r2SCAN meta-GGA gives trigonal sodium lanthanum oxide Na3LaO3 [P-31m] a volume of 16 Å³/atom.
r2SCAN meta-GGA gives CuAlTeSe [I212121] an electronic permittivity by r2SCAN of 7.85.
r2SCAN meta-GGA predicts that tetragonal cesium copper sulfide CsCu4S3 [P4/mmm] has an energy of formation of -0.5 eV/atom.
r2SCAN meta-GGA predicts that orthorhombic Ba2TeCl2 [Pnma] has an energy of formation of -2.5 eV/atom.
HSE06 hybrid DFT predicts that Ba3ZnO4 [R-3c] has a calculated band gap of 3.5 eV.
HSE06 hybrid DFT predicts that beta-silylpotassium has a calculated least direct gap of 3.14 eV.
r2SCAN meta-GGA predicts that the (110) facet of cubic antiperovskite Sr3AsN has an ionization energy of 1.7 eV.
r2SCAN meta-GGA gives Ag2CdSnTe3S [P1] a density of 5.70 g/cm³, an energy above competing phases of 19 meV/atom and a cohesive energy of 2.78 eV/atom.